First-principles data

Cu₂MgS₄Si (space group Pmn2₁), Ga_Si center, site fraction 1/4 / PET-OMAD-S (machine-learned potential) / ΔE_sub: 0.31 eV
GdInIr (space group P31m), Rh_Ir center (next to 6 Gd and 3 In), site fraction 1/9 / HSE / ΔE_sub: -0.29 eV
BaO₆Ta₄ (space group P4/mmm), K_Ba center, site fraction 1/4 / GAM (remark: doubtful: it includes the strain energy of another functional's geometry) / ΔE_sub: 0.89 eV
As₄Ga₃In₄P₃ (space group Cm), Zn_In center (next to 3 As and 1 P), site fraction 1/12 / r²SCAN / ΔE_sub: 0.44 eV
CoGaMnTa (space group F4̄3m), Ni_Co center, site fraction 1/8 / r²SCAN / ΔE_sub: 0.36 eV
BiCrS₃ (space group P1̄), Ti_Bi center, site fraction 1/6 / rVV10 / ΔE_sub: -1.90 eV
As₂ScY₂ (space group P4/mbm), Sb_As center, site fraction 1/12 / r2SCAN+SOC (remark: doubtful: it includes the strain energy of another functional's geometry) / ΔE_sub: 0.98 eV
Ca₂Ga₂Sr (space group P4/mbm), K_Sr center, site fraction 1/6 / r²SCAN / ΔE_sub: 0.79 eV
GePRu₂Y (space group I4mm), Cu_Ru center, site fraction 1/10 / HSE / ΔE_sub: 1.82 eV
CGe₃Si₃Sn (space group Pm), P_Ge center (site 3 of 6), site fraction 1/12 / HSE / ΔE_sub: -0.06 eV
2H-NbS2 (space group P63/mmc), F substituting for S, 1 in 16 / r2SCAN+SOC (remark: doubtful: it includes the strain energy of another functional's geometry) / ΔE_sub: -2.40 eV
LiNbO3-type MgTiO3 (space group R3c), Ir substituting for Mg, 1 in 8 / MACE-MPA-0 (machine-learned potential) / ΔE_sub: 6.26 eV
Pd3As (space group P1), Si substituting for As, 1 in 8 / MACE-MPA-0 (machine-learned potential) / ΔE_sub: -1.03 eV
Ca2IrPd3Ga4 (space group C222), Sn substituting for Ga (site 1 of 3), 1 in 12 / r²SCAN / ΔE_sub: 0.31 eV
Nb₄O₁₂Sr₃ (space group Im3̄), Ta_Nb center, site fraction 1/8 / r²SCAN / ΔE_sub: -0.54 eV
Cu2InAlO4 (space group Pmma), Pb substituting for Cu (site 1 of 2), 1 in 8 / GGA-PBEsol / ΔE_sub: 0.99 eV